First-principles data

We ran HSE06+D3(BJ)//r2SCAN+rVV10 on a 6-atom Ir cluster on bare β-Si<sub>3</sub>N<sub>4</sub>(0001) (lowest form found, unreacted with the surface) (remark: the same calculation in r2SCAN+rVV10 missed its lab check; the surface is metastable, as it has a lower form) and found that its −E<sub>form</sub> per atom of the adsorbed cluster, relative to isolated adatoms (positive = stable) is 0.22 eV, its average binding energy per atom of the supported cluster, free-atom reference (positive = bound) is 6.00 eV and its ΔE of fission into supported clusters of size 4 and 2 is 0.05 eV. When a 3-atom W cluster on Ru(0001), with a full layer of H in fcc hollows (lowest form found, including any reaction with the surface) is calculated with r2SCAN+rVV10 (remark: this method missed its lab check; it reacts with the surface, and a lower structure may well be missing), the −E<sub>form</sub> per atom of the adsorbed cluster, relative to isolated adatoms (positive = stable) is 1.62 eV, the energy per metal atom referenced to the bulk phase of the metal is 1.52 eV and the average binding energy per atom of the supported cluster, free-atom reference (positive = bound) is 6.83 eV. When Al2 supported on 4H-SiC(0001) with one H bonded to every surface Si atom (lowest form found, unreacted with the surface) is calculated with rev-vdW-DF2 (remark: the same calculation in r2SCAN+rVV10 missed its lab check; a cluster changed between flat and heaped in this method), the −E<sub>form</sub> per atom of the adsorbed cluster, relative to isolated adatoms (positive = stable) is 0.65 eV, the adatom detachment energy (one atom, final state an isolated adatom) is 1.29 eV, the energy per metal atom referenced to the bulk phase of the metal is 2.30 eV and the average binding energy per atom of the supported cluster, free-atom reference (positive = bound) is 1.04 eV. When a 2-atom Ni cluster on bare tetragonal W2N(001), of the β-Mo2N type (lowest form found, unreacted with the surface) is calculated with r2SCAN+rVV10 (remark: this method missed its lab check; rests on an intact structure that is metastable against reacting with the surface; the slab's magnetism may be an artefact; the surface is metastable, as it has a lower form), the −E<sub>form</sub> per atom of the adsorbed cluster, relative to isolated adatoms (positive = stable) is -0.18 eV, the adatom detachment energy (one atom, final state an isolated adatom) is -0.35 eV, the energy per metal atom referenced to the bulk phase of the metal is 0.53 eV and the average binding energy per atom of the supported cluster, free-atom reference (positive = bound) is 4.32 eV. When adsorbed Mo cluster of size n = 4 on Ir(111) (lowest form found, unreacted with the surface) is calculated with r2SCAN+rVV10 (remark: this method missed its lab check; rests on an intact structure that is metastable against reacting with the surface), the −E<sub>form</sub> per atom of the adsorbed cluster, relative to isolated adatoms (positive = stable) is 0.28 eV, the adatom detachment energy (one atom, final state an isolated adatom) is 0.16 eV, the energy per metal atom referenced to the bulk phase of the metal is 0.88 eV, the average binding energy per atom of the supported cluster, free-atom reference (positive = bound) is 5.11 eV and the ΔE of fission into supported clusters of size 2 and 2 is 1.37 eV. We ran HSE06+D3(BJ)//r2SCAN+rVV10 on a cluster of 4 Cu atoms on the bare monoclinic HfO<sub>2</sub>(-111) surface (lowest form found, unreacted with the surface) (remark: the same calculation in r2SCAN+rVV10 missed its lab check) and found that its −E<sub>form</sub> per atom of the adsorbed cluster, relative to isolated adatoms (positive = stable) is 0.99 eV, its average binding energy per atom of the supported cluster, free-atom reference (positive = bound) is 2.29 eV and its ΔE of fission into supported clusters of size 2 and 2 is 0.81 eV. We ran r2SCAN+rVV10 on a 3-atom Pt cluster on TiN(111) terminated by a complete O layer at the positions of the next N layer (lowest form found, unreacted with the surface) (remark: this method missed its lab check; a much lower form may have been missed; rests on an intact structure that is metastable against reacting with the surface; an idealized termination) and found that its −E<sub>form</sub> per atom of the adsorbed cluster, relative to isolated adatoms (positive = stable) is 1.59 eV, its adatom detachment energy (one atom, final state an isolated adatom) is 3.14 eV, its energy per metal atom referenced to the bulk phase of the metal is 2.73 eV and its average binding energy per atom of the supported cluster, free-atom reference (positive = bound) is 3.38 eV. When Rh_2 cluster on the bare buckled-dimer Si(100) surface in its p(2×2) cell (lowest form found, including any reaction with the surface) is calculated with r2SCAN+rVV10 (remark: this method missed its lab check; an atom lies within the surface; includes the cost of raising sunken adatoms to the surface; it reacts with the surface, and a lower structure may well be missing), the −E<sub>form</sub> per atom of the adsorbed cluster, relative to isolated adatoms (positive = stable) is 0.16 eV. When a 3-atom Ag cluster on bare TaC(100) (lowest form found, unreacted with the surface) is calculated with RPBE (remark: the same calculation in r2SCAN+rVV10 missed its lab check), the −E<sub>form</sub> per atom of the adsorbed cluster, relative to isolated adatoms (positive = stable) is 0.22 eV, the adatom detachment energy (one atom, final state an isolated adatom) is 0.39 eV, the energy per metal atom referenced to the bulk phase of the metal is 0.64 eV and the average binding energy per atom of the supported cluster, free-atom reference (positive = bound) is 1.38 eV. We ran r2SCAN+rVV10 on a 6-atom Ni cluster on Rh(111) (lowest form found, unreacted with the surface) (remark: this method missed its lab check; the slab's magnetism may be an artefact) and found that its −E<sub>form</sub> per atom of the adsorbed cluster, relative to isolated adatoms (positive = stable) is 0.53 eV, its adatom detachment energy (one atom, final state an isolated adatom) is 0.84 eV, its energy per metal atom referenced to the bulk phase of the metal is 0.54 eV, its average binding energy per atom of the supported cluster, free-atom reference (positive = bound) is 4.30 eV, its ΔE of fission into supported clusters of size 4 and 2 is 1.38 eV and its ΔE of fission into supported clusters of size 3 and 3 is 1.07 eV. We ran DFT (PBEsol) on a 6-atom Ti cluster on monolayer WS2 (lowest form found, unreacted with the surface) (remark: the same calculation in r2SCAN+rVV10 missed its lab check; rests on an intact structure that is metastable against reacting with the surface) and found that its −E<sub>form</sub> per atom of the adsorbed cluster, relative to isolated adatoms (positive = stable) is 1.79 eV, its adatom detachment energy (one atom, final state an isolated adatom) is 2.27 eV, its energy per metal atom referenced to the bulk phase of the metal is 1.52 eV, its average binding energy per atom of the supported cluster, free-atom reference (positive = bound) is 4.30 eV, its ΔE of fission into supported clusters of size 4 and 2 is 2.82 eV and its ΔE of fission into supported clusters of size 3 and 3 is 0.48 eV. We ran r2SCAN+rVV10 on a 6-atom Ag cluster on bare β-Mo2N(001) (lowest form found, unreacted with the surface) (remark: this method missed its lab check; the slab's magnetism may be an artefact) and found that its −E<sub>form</sub> per atom of the adsorbed cluster, relative to isolated adatoms (positive = stable) is 0.11 eV, its adatom detachment energy (one atom, final state an isolated adatom) is -0.31 eV, its energy per metal atom referenced to the bulk phase of the metal is 0.23 eV, its average binding energy per atom of the supported cluster, free-atom reference (positive = bound) is 2.94 eV and its ΔE of fission into supported clusters of size 3 and 3 is 0.84 eV. We ran DFT (PBEsol) on adsorbed In cluster of size n = 5 on Mo(110) (lowest form found, unreacted with the surface) (remark: the same calculation in r2SCAN+rVV10 missed its lab check; a larger cell may hold a lower, longer shape) and found that its −E<sub>form</sub> per atom of the adsorbed cluster, relative to isolated adatoms (positive = stable) is 0.22 eV, its adatom detachment energy (one atom, final state an isolated adatom) is 0.26 eV, its average binding energy per atom of the supported cluster, free-atom reference (positive = bound) is 3.57 eV and its ΔE of fission into supported clusters of size 3 and 2 is 0.37 eV. We ran RPBE on a 2-atom W cluster on the bare TiC(100) surface (lowest form found, unreacted with the surface) (remark: the same calculation in r2SCAN+rVV10 missed its lab check) and found that its −E<sub>form</sub> per atom of the adsorbed cluster, relative to isolated adatoms (positive = stable) is 0.22 eV, its adatom detachment energy (one atom, final state an isolated adatom) is 0.44 eV, its energy per metal atom referenced to the bulk phase of the metal is 2.85 eV and its average binding energy per atom of the supported cluster, free-atom reference (positive = bound) is 4.81 eV. When a 2-atom Ag cluster on bare GaAs(110) (lowest form found, unreacted with the surface) is calculated with rev-vdW-DF2 (remark: the same calculation in r2SCAN+rVV10 missed its lab check), the −E<sub>form</sub> per atom of the adsorbed cluster, relative to isolated adatoms (positive = stable) is 0.43 eV, the adatom detachment energy (one atom, final state an isolated adatom) is 0.86 eV, the energy per metal atom referenced to the bulk phase of the metal is 0.72 eV and the average binding energy per atom of the supported cluster, free-atom reference (positive = bound) is 2.04 eV. We ran DFT (PBEsol) on the Ru_2 cluster on a 1T-HfS<sub>2</sub> monolayer (lowest form found, unreacted with the surface) (remark: the same calculation in r2SCAN+rVV10 missed its lab check; a much lower form may have been missed; rests on an intact structure that is metastable against reacting with the surface) and found that its −E<sub>form</sub> per atom of the adsorbed cluster, relative to isolated adatoms (positive = stable) is -0.11 eV, its adatom detachment energy (one atom, final state an isolated adatom) is -0.23 eV, its energy per metal atom referenced to the bulk phase of the metal is 2.18 eV and its average binding energy per atom of the supported cluster, free-atom reference (positive = bound) is 5.58 eV. When a 4-atom titanium nucleus on the clean distorted cubic TaN(100) surface (lowest form found, unreacted with the surface) is calculated with r2SCAN+rVV10 (remark: this method missed its lab check; rests on an intact structure that is metastable against reacting with the surface; the slab's magnetism may be an artefact; a soft, vacancy-free slab, unlike the real crystal), the −E<sub>form</sub> per atom of the adsorbed cluster, relative to isolated adatoms (positive = stable) is 0.97 eV, the adatom detachment energy (one atom, final state an isolated adatom) is 1.90 eV, the energy per metal atom referenced to the bulk phase of the metal is 0.45 eV, the average binding energy per atom of the supported cluster, free-atom reference (positive = bound) is 4.42 eV and the ΔE of fission into supported clusters of size 2 and 2 is 1.72 eV. When adsorbed Al cluster of size n = 2 on Ti(0001) (lowest form found, unreacted with the surface) is calculated with DFT (PBEsol) (remark: the same calculation in r2SCAN+rVV10 missed its lab check; the program warned about an electronic state; the slab's magnetism may be an artefact), the −E<sub>form</sub> per atom of the adsorbed cluster, relative to isolated adatoms (positive = stable) is 0.13 eV, the adatom detachment energy (one atom, final state an isolated adatom) is 0.27 eV, the energy per metal atom referenced to the bulk phase of the metal is -0.25 eV and the average binding energy per atom of the supported cluster, free-atom reference (positive = bound) is 4.06 eV. We ran r2SCAN+rVV10 on In_6 on α-cristobalite SiO<sub>2</sub>(101) with 4.9 F/nm² (lowest form found, unreacted with the surface) (remark: this method missed its lab check) and found that its −E<sub>form</sub> per atom of the adsorbed cluster, relative to isolated adatoms (positive = stable) is 1.39 eV, its adatom detachment energy (one atom, final state an isolated adatom) is 2.26 eV, its average binding energy per atom of the supported cluster, free-atom reference (positive = bound) is 1.68 eV and its ΔE of fission into supported clusters of size 4 and 2 is 2.75 eV. We ran DFT (PBEsol) on adsorbed Au cluster of size n = 4 on Al(111) (lowest form found, unreacted with the surface) (remark: the same calculation in r2SCAN+rVV10 missed its lab check; a larger cell may hold a lower, longer shape) and found that its −E<sub>form</sub> per atom of the adsorbed cluster, relative to isolated adatoms (positive = stable) is 0.15 eV, its adatom detachment energy (one atom, final state an isolated adatom) is 0.17 eV, its energy per metal atom referenced to the bulk phase of the metal is -0.19 eV, its average binding energy per atom of the supported cluster, free-atom reference (positive = bound) is 3.92 eV and its ΔE of fission into supported clusters of size 2 and 2 is 0.20 eV. When a 6-atom Pt cluster on hydroxylated α-Al<sub>2</sub>O<sub>3</sub>(0001), with 15.3 bridging OH per nm² (lowest form found, unreacted with the surface) is calculated with HSE06+D3(BJ)//r2SCAN+rVV10 (remark: the same calculation in r2SCAN+rVV10 missed its lab check; the program warned about an electronic state), the −E<sub>form</sub> per atom of the adsorbed cluster, relative to isolated adatoms (positive = stable) is 1.64 eV, the average binding energy per atom of the supported cluster, free-atom reference (positive = bound) is 3.43 eV and the ΔE of fission into supported clusters of size 4 and 2 is 2.95 eV. When a 4-atom Sn cluster on Cu(100) (lowest form found, unreacted with the surface) is calculated with DFT (PBEsol) (remark: the same calculation in r2SCAN+rVV10 missed its lab check), the −E<sub>form</sub> per atom of the adsorbed cluster, relative to isolated adatoms (positive = stable) is 0.17 eV, the adatom detachment energy (one atom, final state an isolated adatom) is 0.30 eV and the ΔE of fission into supported clusters of size 2 and 2 is 0.40 eV. When a 6-atom Au cluster on monolayer WSe2 (lowest form found, unreacted with the surface) is calculated with rev-vdW-DF2 (remark: the same calculation in r2SCAN+rVV10 missed its lab check), the −E<sub>form</sub> per atom of the adsorbed cluster, relative to isolated adatoms (positive = stable) is 1.37 eV, the energy per metal atom referenced to the bulk phase of the metal is 1.13 eV, the average binding energy per atom of the supported cluster, free-atom reference (positive = bound) is 2.24 eV, the ΔE of fission into supported clusters of size 4 and 2 is 1.58 eV and the ΔE of fission into supported clusters of size 3 and 3 is 2.54 eV. We ran r2SCAN+rVV10 on a 3-atom Ir cluster on bare C54-TiSi2(001) (lowest form found, including any reaction with the surface) (remark: this method missed its lab check; may include a change of the surface itself; it reacts with the surface, and a lower structure may well be missing; the thin slab distorts; the surface is metastable, as it has a lower form) and found that its −E<sub>form</sub> per atom of the adsorbed cluster, relative to isolated adatoms (positive = stable) is -0.39 eV, its energy per metal atom referenced to the bulk phase of the metal is -0.76 eV and its average binding energy per atom of the supported cluster, free-atom reference (positive = bound) is 8.34 eV. When a 3-atom Ru nanocluster on a bare rutile TiO<sub>2</sub>(110) support (lowest form found, unreacted with the surface) is calculated with r2SCAN+rVV10 (remark: this method missed its lab check; depends on the slab's thickness), the −E<sub>form</sub> per atom of the adsorbed cluster, relative to isolated adatoms (positive = stable) is 1.34 eV, the adatom detachment energy (one atom, final state an isolated adatom) is 1.91 eV, the energy per metal atom referenced to the bulk phase of the metal is 2.83 eV and the average binding energy per atom of the supported cluster, free-atom reference (positive = bound) is 3.84 eV. When a 5-atom Pt cluster on the bare ZrN(100) surface (lowest form found, unreacted with the surface) is calculated with RPBE (remark: the same calculation in r2SCAN+rVV10 missed its lab check; a larger cell may hold a lower, longer shape), the −E<sub>form</sub> per atom of the adsorbed cluster, relative to isolated adatoms (positive = stable) is 0.27 eV, the energy per metal atom referenced to the bulk phase of the metal is 0.18 eV, the average binding energy per atom of the supported cluster, free-atom reference (positive = bound) is 4.65 eV and the ΔE of fission into supported clusters of size 3 and 2 is 0.68 eV. We ran DFT (PBEsol) on adsorbed Au cluster of size n = 2 on Pt(111) (lowest form found, unreacted with the surface) (remark: the same calculation in r2SCAN+rVV10 missed its lab check) and found that its −E<sub>form</sub> per atom of the adsorbed cluster, relative to isolated adatoms (positive = stable) is 0.11 eV, its adatom detachment energy (one atom, final state an isolated adatom) is 0.21 eV, its energy per metal atom referenced to the bulk phase of the metal is 0.40 eV and its average binding energy per atom of the supported cluster, free-atom reference (positive = bound) is 3.33 eV. We ran DFT (PBEsol) on a 6-atom Ru cluster on bare WC(0001), ending in W (lowest form found, unreacted with the surface) (remark: the same calculation in r2SCAN+rVV10 missed its lab check) and found that its −E<sub>form</sub> per atom of the adsorbed cluster, relative to isolated adatoms (positive = stable) is 0.47 eV, its adatom detachment energy (one atom, final state an isolated adatom) is 1.08 eV, its energy per metal atom referenced to the bulk phase of the metal is 0.27 eV, its average binding energy per atom of the supported cluster, free-atom reference (positive = bound) is 7.50 eV and its ΔE of fission into supported clusters of size 3 and 3 is 1.50 eV. When a 4-atom In cluster on the bare AlN(10-10) surface (lowest form found, unreacted with the surface) is calculated with r2SCAN+rVV10 (remark: this method missed its lab check), the −E<sub>form</sub> per atom of the adsorbed cluster, relative to isolated adatoms (positive = stable) is 0.37 eV, the adatom detachment energy (one atom, final state an isolated adatom) is 0.65 eV, the average binding energy per atom of the supported cluster, free-atom reference (positive = bound) is 2.56 eV and the ΔE of fission into supported clusters of size 2 and 2 is 1.13 eV. When Sn4 cluster adsorbed on monolayer MoS<sub>2</sub> (lowest form found, unreacted with the surface) is calculated with HSE06+D3(BJ)//r2SCAN+rVV10 (remark: the same calculation in r2SCAN+rVV10 missed its lab check), the −E<sub>form</sub> per atom of the adsorbed cluster, relative to isolated adatoms (positive = stable) is 1.31 eV, the average binding energy per atom of the supported cluster, free-atom reference (positive = bound) is 2.67 eV and the ΔE of fission into supported clusters of size 2 and 2 is 2.04 eV. When a 2-atom Pt cluster on monolayer h-BN (lowest form found, unreacted with the surface) is calculated with r2SCAN+rVV10 (remark: this method missed its lab check), the −E<sub>form</sub> per atom of the adsorbed cluster, relative to isolated adatoms (positive = stable) is 0.81 eV, the adatom detachment energy (one atom, final state an isolated adatom) is 1.61 eV, the energy per metal atom referenced to the bulk phase of the metal is 3.60 eV and the average binding energy per atom of the supported cluster, free-atom reference (positive = bound) is 2.51 eV. When a 3-atom Ni cluster on the bare NiAl(110) surface (lowest form found, unreacted with the surface) is calculated with RPBE (remark: the same calculation in r2SCAN+rVV10 missed its lab check), the −E<sub>form</sub> per atom of the adsorbed cluster, relative to isolated adatoms (positive = stable) is 0.17 eV, the adatom detachment energy (one atom, final state an isolated adatom) is 0.36 eV, the energy per metal atom referenced to the bulk phase of the metal is 0.73 eV and the average binding energy per atom of the supported cluster, free-atom reference (positive = bound) is 3.41 eV.